Simulation summary

Y2Pd2Al [P4/mbm], neutral H interstitial, 30-atom cell
functional: TASK
electronic DOS in a window of about ±0.4 eV centered on the Fermi energy: 0.506 states/eV per atom

ZrTaSeTe3 [P3m1]
functional: TM
electronic DOS in a window of about ±0.4 eV centered on the Fermi energy: 0.436 states/eV per atom

TiCr [P63/mmc], vanadium-on-Cr substitution, 1 in 18
functional: HISS
remark: doubtful: the cell isn't fully relaxed
electronic DOS in a window of about ±0.4 eV centered on the Fermi energy: 0.737 states/eV per atom

TiCu2Al [Fm-3m], Hg-on-Al substitution, 1 in 8
functional: vdW-DF2
electronic DOS in a window of about ±0.4 eV centered on the Fermi energy: 0.456 states/eV per atom